InAgZr2 in P4mm, fixed Ti2AgIn cell by PBEsol => calculated band gap 0.00 eV
NbTaAl2O8 in I-4 by PBE => calculated band gap 3.00 eV